compound; symmetry; system; theory; remark; result
Hf2S8TiZr; P3m1; neutral S vacancy (VS) (site 6 of 8), 36-atom cell; r2SCAN+D3(BJ); -; "total spin magnetic moment of the cell 1.981 Bohr magnetons; largest local spin magnetic moment μ_spin 0.527 Bohr magnetons"
V6IrAl; Pm-3; neutral Ir vacancy, 32-atom cell, from the pure elements; PBEsol; -; E_form 5.45 eV
MoTa3W2; P2/m; (100) surface plane, 5.6 Å film; optB88-vdW; -; work function Φ 4.13 eV
Pd3Pt4; Immm; (010) surface plane, 5.9 Å film; HSE06; doubtful: it includes the strain energy of another functional's geometry; γ_surf 1.83 J m⁻²
IrY5Zn4; P4/mmm; (110) surface plane, 4.9 Å film; PBEsol; -; work function Φ 3.25 eV
Cl4Cs2F2Ge; I4/mmm; -; PBEsol; -; CBM effective mass 0.74 m₀
AlO4W; Cmmm; -; r2SCAN+SOC; -; average DOS within approximately ±0.4 eV of the Fermi level 0.173 states/eV per atom
Al4Ir3Rh; I4/mmm; -; PBEsol; -; average DOS within approximately ±0.4 eV of the Fermi level 0.326 states/eV per atom
In2Pd2RhSnY3; Amm2; (010) surface plane, 13.2 Å film; r²SCAN; -; γ_surf 1.41 J m⁻²
Cu4YZn2; I4/mmm; (101) surface plane, 11.6 Å film; HSE06; -; average DOS within approximately ±0.2 eV of the Fermi level 0.409 states/eV per atom
GeSr4Zn3; Pmm2; neutral native Zn interstitial (Zn_i), 32-atom cell, from the pure elements; PBEsol; -; E_form 0.59 eV
CuPd3Sr2Zn4; P-4m2; -; AM05; -; average DOS within approximately ±0.4 eV of the Fermi level 0.373 states/eV per atom
Mg3Si2; -; slab model of the (100) surface, about 8 Å thick, with In for the outermost Mg; r²SCAN; -; average DOS within approximately ±0.2 eV of the Fermi level 0.275 states/eV per atom
Cu2ZnGeTe4; I-42m; Hf substituting for Zn, 1 in 4; HSE06; -; theoretical gap between the highest occupied and lowest unoccupied levels 0.000 eV
LaYZn2In2; P-3m1; (11-20) surface, 9.3 Å film; PBEsol; -; work function Φ 3.71 eV
ordered Mg0.5Zn0.5La2; P4/mmm; -; HISS; -; average DOS within approximately ±0.4 eV of the Fermi level 0.967 states/eV per atom